tetragonal LuOF (P4/nmm); HSE06; calculated smallest direct band-gap energy E$_{g}$,dir: 6.49 eV
hexagonal CrAsO$_{3}$ (P6$_{3}$22); r2SCAN+rVV10; volume per atom: 12.9 Å³ per atom
orthorhombic LiMo$_{2}$O$_{5}$(AsO$_{4}$) (Pmmn); r2SCANh; calculated smallest direct band-gap energy E$_{g}$,dir: 4.06 eV; D$_{calc}$: 3.80 g/cc; decomposition energy (negative if stable): 13 meV/atom
Ni4Mn5F18 (P321); r2SCAN+U; maximum magnetic moment on an individual atom: 4.25 Bohr magnetons; saturation magnetisation μ_0M_s: 0.61 T; energy of the lowest non-ferromagnetic order relative to the ferromagnetic state: -29 meV per magnetic atom